Simulation summary

According to PBEsol, aluminium nitride (P-6m2, hexagonal) (at 3 GPa) (remark: doubtful: it includes the strain energy of another functional's geometry) has an enthalpy relative to the wurtzite structure of 738.7 meV/atom.